{"formula": "zincblende BN", "case": "Zn atom occupying a B lattice site, charge +1, spin 1, about C3v symmetry, nucleus: B with 4 N at 1.52 to 1.57 Å, 1.52 Å from the atom with the most spin, mean of 3 alike", "xc": "r2SCAN on HSE06 geometries", "remark": "in a test radical the isotropic part was over 25% off the all-electron value", "isotropic ¹¹B hyperfine coupling a [MHz]": -6.36, "axial ¹¹B hyperfine coupling b (A∥ = a + 2b) [MHz]": 0.39}